## indium gallium zinc oxide in R3m, K incorporated on the In sublattice, ordered model, charge -2, no free-carrier scattering, 1e20 defects/cm³, averaged over directions
r2SCAN + T-matrix and Boltzmann transport results
remark: this method missed its lab check on dopants that give free carriers; the real, disordered material conducts heat much less well
lattice thermal conductivity κL at 300 K in the mass-only approximation for defect scattering: 22.6 W/(m·K)

## 3C-SiC in F-43m, S on C's site, charge +1, 1 unpaired electron, no free-carrier scattering, 1e20 defects/cm³
r2SCAN + T-matrix and Boltzmann transport results
remark: this method missed its lab check on dopants that give free carriers; the defect's scattering is probably a little low; leaves out scattering by the defect's spin or reorientation; may not be converged in the phonon mesh; sensitive to a small gap between the defect's levels
phonon thermal conductivity kph at 300 K for a Casimir length of 20 nm: 30.4 W/(m·K)
phonon thermal conductivity kph at 300 K for a Casimir length of 100 nm: 70.0 W/(m·K)
phonon thermal conductivity kph at 300 K for a Casimir length of 1000 nm: 140 W/(m·K)